The initial uptake of MoCl5 after the inhibitor tris(dimethylamino)(methyl)silane (100 Pa; a layer with a one-molecule gap in each cell wherever it stays) on W(110) (bare) against a-Si3N4 terminated by NH2 at 4.3 per nm² and NH at 4.3 per nm² (P_prec = 10 Pa) was studied in transition-state theory on r²SCAN+rVV10 (no better than guessing on published processes) (remark: this method missed its lab check on sticking probabilities; first steps on ideal surfaces, not a film's selectivity; one patch of a glass that a learned potential made; the slab has a lower form; this approach missed its lab check on selectivity; uptake on Si3N4 may be too high; uptake on W(110) may be too high), where its log10 of the uptake rate on W(110) over that on Si3N4 (250 °C) equals 0.0, its log10 of the uptake rate on W(110) over that on Si3N4 (400 °C) equals 0.1 and its log10 of the uptake rate on W(110) over that on Si3N4 (550 °C) equals 0.5.